First-principles data

With PBEsol, we obtain for the (100) surface of CaNbIr2Al in I-4m2 (4.1 Å film) a work function Φ of 3.82 eV.
Calculations on K2Ag2GeSe4(010) in #70 (slab thickness = 10.2 Å) with LDA yield a theoretical electronic band gap of 1.44 eV. Experiment gives bulk K2Ag2GeSe4 (orthorhombic) a band gap of 2.0 eV.
With r2SCAN, we obtain for Zr2TiNbN4 in P-6m2 an a-axis lattice constant of 3.066 Å and a cell parameter along the c axis of 10.85 Å.
With MACE-MPA-0 (machine-learned potential), we obtain for Cd3HgO4 in #31 a mean atomic volume of 17.5 Å^3/atom.
With LDA, we obtain for the (110) surface of ScTiNi2 in P4/mmm (8.5 Å film) a theoretical electronic band gap of 0.00 eV.
With MACE-MPA-0 (machine-learned potential), we obtain for CaCu2GaGe in #44 an isotropic shear modulus μ (Hill approximation) of 29.22 GPa, a polycrystalline Young's modulus (Hill) of 76.78 GPa, a polycrystalline Poisson's ratio ν (Hill average) of 0.314, a longitudinal wave speed cL in a polycrystal of 4.332 km/s, an isotropic aggregate VS of 2.256 km/s and a Debye characteristic temperature from elastic data of 287.3 K.
With HSE06, we obtain for Au4Ag3Al(110) in #123 (slab thickness = 6.3 Å) a theoretical electronic band gap of 0.00 eV.
Calculations on In5NP3As(010) in #8 (slab thickness = 4.0 Å) with PBEsol yield a theoretical electronic band gap of 1.70 eV.